We ran optB88-vdW//rev-vdW-DF2 on the reaction CCC* → C2* + C* on Ru(10-15) (remark: the same calculation in rev-vdW-DF2 missed its lab check) and found that its activation barrier from the adsorbed reactant is 1.04 eV. When CH3CO* → CH3C* + O* on Mo(111) is calculated with rev-vdW-DF2 (remark: this method missed its lab check), the activation barrier from the adsorbed reactant is 0.37 eV. When the reaction cyclo[C(O)CCHCH2CCHCHCH2]* → cyclo[CCCH2CHCHCCH2CH]* + O* on Rh(211) is calculated with RPBE//rev-vdW-DF2, the activation barrier from the adsorbed reactant is 0.92 eV.